{"formula": "LuMoN3 (lutetium molybdenum nitride)", "sg": "R3c", "xc": "DFT-HSE06", "ΔEf [eV/atom]": -0.9}